With DD-r2SCAN, we obtain for P on O's site in monoclinic HfO2 [P21/c] (on the O site with 4 Hf neighbours at a mean 2.20 Å, net spin 0 μB at charge +5 and 1 μB at charge +4, in a metastable form at charge +5) (remark: it has rearranged away from the named sites; one charge is never the lowest (negative U); an unsure charge correction; such values missed their lab check) a vertical emission energy if radiative (electron capture at charge +5) of 1.50 eV and a vertical photoionization energy (electron release from charge +4) of 6.16 eV.